Calculated properties

TaRuSb [F-43m] was studied in LDA+SOC, where its longitudinal sound velocity vl (polycrystalline) equals 5.054 km/s, its S-wave velocity of the polycrystalline material equals 2.534 km/s and its ΘD (elastic) equals 318.6 K.